DFT results

formula  symmetry  system  functional  remark  energy of substitution [eV]
Zr5Ge3  P6_3/mcm, No. 193  Sn_Zr center (8-fold site), 1 out of 20  SG4  doubtful: it includes the strain energy of another functional's geometry  1.98
Co7Hf4Ge6  Im-3m, No. 229  Cd_Ge center, 1 out of 12  r2SCAN+SOC  -  1.85